Calculated properties

With PET-MAD-S 1.6 (machine-learned potential), we obtain for HfRu<sub>4</sub>Ge<sub>3</sub> (space group Pmmm) (remark: without LO-TO splitting) a highest Γ-point phonon frequency of 241 1/cm.

With HSE06+D3(BJ), we obtain for C<sub>22</sub>H<sub>19</sub>NOSe (space group P1) (remark: without LO-TO splitting) a highest Γ-point phonon frequency of 3230 1/cm.

With GGA-PBEsol, we obtain for TaMo<sub>2</sub> (space group Fd-3m) (remark: without LO-TO splitting) a highest Γ-point phonon frequency of 373 1/cm.

With rVV10, we obtain for C<sub>5</sub>H<sub>5</sub>N<sub>3</sub>Te (space group P-1) (remark: without LO-TO splitting) a highest Γ-point phonon frequency of 3336 1/cm.